Task: estimate the r2SCAN result for a Si dangling bond (backed by three O) with added F near the interface of SiO2 on Si0.75Ge0.25(110) strained to Si (4.3 Å into the amorphous SiO2 from interface 2) (remark: one site in one model; the site was built around H, so may be tight; a lower structure may be missing; not checked against measurements).
Answer: binding energy (positive if bound) relative to interstitial F 5.9 Å into the amorphous SiO2 (Fermi level at the VBM of Si0.75Ge0.25) 3.65 eV, binding energy (positive if bound) relative to interstitial F 5.9 Å into the amorphous SiO2 (Fermi level at mid-gap of Si0.75Ge0.25) 3.65 eV and binding energy (positive if bound) relative to interstitial F 5.9 Å into the amorphous SiO2 (Fermi level at the CBM of Si0.75Ge0.25) 3.39 eV